the aqueous cleavage of the Si-O bond of Si(OSiH3)(OH)2-OSiH3 (a cluster model of SiO2) by water (helped by ethylenediamine), 3 further explicit waters, etchant at 1 mol/L, associative path by LC-ωPBE-D3(BJ)/SMD//B3LYP-D4 (remark: this method missed its lab check; the change with temperature is unreliable) -> per-bond log10 TST rate (rate in s⁻¹) for 1 M etchant at T = 80 °C 3.2